| Crystal | Case | Functional | Remark | Segregation energy for the energetically preferred site, interstitial solute in bulk WSi2 as reference (negative = stable segregation) [eV] |
|---|---|---|---|---|
| H in an interstitial site of the (114) symmetric tilt grain boundary about [1-10] in C11b WSi2 | one solute atom per 0.82 nm² | RPBE | not checked against measurements | -1.00 |